When triclinic MnSrCsI₆ (space group #1) is calculated with r2SCAN+U+rVV10, the formation energy from the elements is -1.30 eV atom⁻¹.
When cubic PaRhSr₂O₆ (space group #225) is calculated with r2SCAN meta-GGA, the formation energy from the elements is -2.87 eV atom⁻¹.
When Cs2SeI2Br4 (space group I4/mmm) is calculated with r2SCAN+rVV10, the formation energy from the elements is -1.01 eV atom⁻¹.
We ran r2SCAN meta-GGA on Sr2ZrPd3Sb4 (space group P-4m2) and found that its formation energy from the elements is -0.86 eV atom⁻¹.
We ran r2SCAN meta-GGA on tetragonal Bi₂PtTi₄ (space group #140) and found that its formation energy from the elements is -0.48 eV atom⁻¹.
When tetragonal PdCsPS₄ (space group #140) is calculated with r2SCAN+rVV10, the formation energy from the elements is -0.74 eV atom⁻¹.
When monoclinic VSc₂Te₄ (space group #8) is calculated with r2SCAN+rVV10, the formation energy from the elements is -1.20 eV atom⁻¹.
We ran r2SCAN+rVV10 on monoclinic PaMnRbSe₄ (space group #11) and found that its formation energy from the elements is -1.34 eV atom⁻¹.
When Ba2CuAg3Sb4 (space group P-4m2) is calculated with r2SCAN+rVV10, the formation energy from the elements is -0.55 eV atom⁻¹.
We ran r2SCAN meta-GGA on triclinic LaCa₂Sr₆ (space group #2) and found that its formation energy from the elements is 0.03 eV atom⁻¹.
When monoclinic FeY₄Cl₄ (space group #15) is calculated with r2SCAN+rVV10, the formation energy from the elements is -1.62 eV atom⁻¹.
When orthorhombic Fe₁₄MoSi (space group #65) is calculated with r2SCAN meta-GGA, the formation energy from the elements is -0.01 eV atom⁻¹.
We ran r2SCAN meta-GGA on monoclinic ZnMg₃La₆ (space group #11) and found that its formation energy from the elements is -0.12 eV atom⁻¹.
We ran r2SCAN meta-GGA on monoclinic Zn₂PtCa₈ (space group #12) and found that its formation energy from the elements is -0.27 eV atom⁻¹.
We ran r2SCAN meta-GGA on tetragonal Al₄Mo₂Er (space group #139) and found that its formation energy from the elements is -0.43 eV atom⁻¹.
We ran r2SCAN+U on Sr2CoF6 (space group P21/c) and found that its formation energy from the elements is -3.57 eV atom⁻¹.
When IrBi4Br2 (space group C2/m) is calculated with r2SCAN+rVV10, the formation energy from the elements is -0.30 eV atom⁻¹.
We ran r2SCAN meta-GGA on tetragonal Pt₂MnMg (space group #139) and found that its formation energy from the elements is -0.81 eV atom⁻¹.
When NbCuAl (space group I4mm) is calculated with r2SCAN meta-GGA, the formation energy from the elements is -0.26 eV atom⁻¹.
When monoclinic PuNpBr₅ (space group #11) is calculated with r2SCAN+rVV10, the formation energy from the elements is -1.90 eV atom⁻¹.
We ran r2SCAN+rVV10 on monoclinic InRb₃Cs₂Cl₆ (space group #12) and found that its formation energy from the elements is -2.05 eV atom⁻¹.
We ran r2SCAN+rVV10 on monoclinic VCs₂TeSe₂ (space group #12) and found that its formation energy from the elements is -1.17 eV atom⁻¹.
When monoclinic RuZr₄Hf (space group #12) is calculated with r2SCAN meta-GGA, the formation energy from the elements is -0.21 eV atom⁻¹.
When tetragonal NpK₃O₂F₅ (space group #141) is calculated with r2SCAN meta-GGA, the formation energy from the elements is -3.20 eV atom⁻¹.